Computed values

Calculations on NiPt2Zn3 in P-3m1 with r2SCAN yield a volume of 13.4 Å³ per atom.
Calculations on In2UBr2Cl4 in C2/m, No. 12 with HSE06 yield a sizes of the largest moments within atomic spheres (U) of 1.88 μB.
With HSE06, we obtain for ICl in P21/c, No. 14 a calculated least direct gap of 2.46 eV, a calculated band gap with spin-orbit coupling of 2.20 eV and a calculated least direct gap with spin-orbit coupling of 2.37 eV.
Calculations on SrAu2Bi in Fm-3m, No. 225 with r2SCAN+rVV10 yield an interband ε2 (0.5 eV) of 42, an interband ε2 (0.75 eV) of 30, an interband ε2 (1 eV) of 37, an interband ε2 (1.25 eV) of 30, an interband ε2 (1.5 eV) of 20 and an interband ε2 (2 eV) of 9.7.
With r2SCAN, we obtain for Y4RhIn3 in P4/mmm, No. 123 a plasma frequency of 3.54 eV, a rms Fermi velocity of 4.94 ×10⁵ m/s, a resistivity times mean free path of 21.3 ×10⁻¹⁶ Ω m², a lowest plasma frequency of 2.10 eV, a highest plasma frequency of 4.07 eV and a resistivity times mean free path along best axis of 16.5 ×10⁻¹⁶ Ω m².
With r2SCAN, we obtain for PdAsO4·H2O in C2/c, No. 15 a mean electron mass of 4.70 electron masses.
With r2SCAN, we obtain for Cu4Au2Al in Cmmm, No. 65 a nearest neighbours (Cu–Cu) of 2.48 Å, a nearest neighbours (Cu–Al) of 2.57 Å and a nearest neighbours (Cu–Au) of 2.63 Å.
Calculations on BaSr2PbS4 in Imma with r2SCAN+rVV10 yield a calculated least direct gap with spin-orbit coupling of 2.47 eV.